Computed values

| Crystal | Space group | Theory | Density of states within about 0.2 eV of the Fermi energy [states/eV per atom] |
|---|---|---|---|
| Pb3Ge5 | R3m | rSCAN | 0.353 |